Computed values

1. Y2CoSn3 [Cm]: r2SCAN meta-GGA Co spin moment magnitude (with SOC) 1.10 μB